Relaxed structures from a DFT study of the reaction Al(CH3)2Cl* → Al(CH3)Cl* + CH3* on Al/Ni-terminated NiAl(110) precovered with 7.5 Cl per nm²

They can include metastable forms and reference structures, such as a clean host or a free molecule. Learned potentials proposed many of the starting structures, and made any amorphous part.

A slab (Al32Cl7Ni32), relaxed in rev-vdW-DF2 with the first 32 atoms held:
71
Lattice="9.9787 0 0 -3.3262 9.408 0 0 0 25" pbc="T T F"
Ni 0 0 6
Al 2.495 0 6
Ni 4.989 0 6
Al 7.484 0 6
Al -0.832 2.352 6
Ni 1.663 2.352 6
Al 4.158 2.352 6
Ni 6.652 2.352 6
Ni -1.663 4.704 6
Al 0.832 4.704 6
Ni 3.326 4.704 6
Al 5.821 4.704 6
Al -2.495 7.056 6
Ni 0 7.056 6
Al 2.495 7.056 6
Ni 4.989 7.056 6
Al 0.832 1.176 8.037
Ni 3.326 1.176 8.037
Al 5.821 1.176 8.037
Ni 8.316 1.176 8.037
Ni 0 3.528 8.037
Al 2.495 3.528 8.037
Ni 4.989 3.528 8.037
Al 7.484 3.528 8.037
Al -0.832 5.88 8.037
Ni 1.663 5.88 8.037
Al 4.158 5.88 8.037
Ni 6.653 5.88 8.037
Ni -1.663 8.232 8.037
Al 0.832 8.232 8.037
Ni 3.326 8.232 8.037
Al 5.821 8.232 8.037
Al 4.143 2.341 10.002
Al 9.13 2.353 10.014
Al 0.832 4.703 10.01
Al 5.811 4.7 9.992
Al -2.475 7.086 10.031
Al 2.513 7.051 10.012
Al -0.828 9.398 10.049
Al 4.17 9.403 10.029
Ni 1.628 2.332 10.141
Ni 6.63 2.336 10.108
Ni 3.323 4.688 10.102
Ni 8.297 4.713 10.088
Ni 0.032 7.065 10.126
Ni 5.003 7.064 10.112
Ni 1.687 9.388 10.069
Ni 0.02 0.039 10.155
Ni 3.345 1.21 11.925
Ni 8.344 1.16 11.92
Ni 0.017 3.511 11.884
Ni 4.958 3.485 11.892
Ni 1.65 5.907 11.899
Ni 6.661 5.889 11.874
Ni 3.28 8.246 11.945
Ni -1.676 8.261 12.004
Al 7.492 3.514 12.124
Al -0.853 5.91 12.135
Al 4.144 5.883 12.133
Al 5.762 1.179 12.183
Al 2.506 3.499 12.186
Al 5.866 8.225 12.172
Al 0.867 8.251 12.187
Al 0.815 1.192 12.363
Cl 5.702 4.785 13.783
Cl -0.889 4.391 13.925
Cl 7.241 1.683 13.962
Cl 2.371 5.035 13.973
Cl 4.401 7.827 13.98
Cl -0.461 7.915 14.053
Cl 1.137 1.474 14.515
